According to optB88-vdW//rev-vdW-DF2, the reaction Ru(cymene)(chd)* → Ru(cyclo[C(CH(CH2)(CH3))CHCHC(CH3)CHCH])(chd)* + H* on Ru(10-15) precovered with 5.9 O per nm² (1.69 nm² cell, chd: 1,3-cyclohexadiene, cymene: p-cymene) (remark: the same calculation in rev-vdW-DF2 missed its lab check on clean surfaces' barriers; the layer rearranges into a higher form than its reference, and a lower one may exist; the search may have missed a lower arrangement of the layer; the clean surface was searched harder than the layer) has an energy of the transition state less that on the clean surface, both relative to the gas of 2.15 eV. At the rev-vdW-DF2 level, the elementary step (CH3)3CNH2* → (CH3)3CNH* + H* on C6H6-covered Mo(110) with 1.7 preadsorbed C6H6 per nm² (1.75 nm² cell) (remark: this method missed its lab check on clean surfaces' barriers; the clean surface's cell may differ in width) shows an energy of the transition state less that on the clean surface, both relative to the gas of 0.23 eV.